{"formula": "Ag2F3", "sg": "#167", "xc": "WC", "density of states within about 0.2 eV of the Fermi energy [states/eV per atom]": 1.189}
{"formula": "As2Te3 (arsenic(III) telluride)", "case": "freestanding sheet, biaxially strained in plane by +1.6%", "xc": "r²SCAN+D3(BJ)", "IP [eV]": 4.97}
{"formula": "La2PtSi6", "sg": "#38", "xc": "PBE", "density of states within about 0.2 eV of the Fermi energy [states/eV per atom]": 0.338}
{"formula": "HfGe2SiO8", "sg": "#47", "xc": "SevenNet-0 (machine-learned potential)", "E_f [eV atom⁻¹]": -2.25}
{"formula": "ordered Ta0.5Nb0.5N", "sg": "#187", "case": "+3.6% axial strain in the [1-100] direction", "xc": "PBEsol", "mean atomic volume [Å3/atom]": 10.9}
{"formula": "ordered In0.5Al0.5N", "sg": "#156", "xc": "r²SCAN", "calculated minimum direct energy gap [eV]": 0.646, "measured": "In0.5Al0.5N (alloy, wurtzite, P63mc): optical gap = 2.56 eV (film, sputtered on sapphire, degenerate n-type 10^20-10^21 cm-3, Burstein-Moss shifted)"}
{"formula": "H4CoO2BrCl", "sg": "Cm", "case": "spins alternating (110) planes", "xc": "LDA+U", "maximum atom-resolved spin moment [μ_B]": 2.627}
{"formula": "CdCu3S4", "sg": "P3m1", "xc": "PBEsol", "density of states within about 0.4 eV of the Fermi energy [states/eV per atom]": 0.669}
{"formula": "ordered SnS0.25Se0.75", "sg": "#6", "xc": "LDA", "hole effective mass mh* harmonically averaged over directions [m₀]": 0.353}
{"formula": "CdZn2O3", "sg": "#36", "case": "-1% isotropic strain within the (001) plane", "xc": "PBE", "mean atomic volume [Å3/atom]": 13.7}
{"formula": "ordered Zr0.5Ti0.5N", "sg": "#12", "case": "-3% axial strain in the [001] direction", "xc": "r²SCAN", "calculated band gap Eg [eV]": 0.00}
{"formula": "ordered InP0.25As0.75", "sg": "#35", "case": "+1.2% isotropic strain within the (100) plane", "xc": "PBE", "strain energy [meV/atom]": 2.370, "⟨σ∥⟩ (tension positive) [GPa]": 1.138}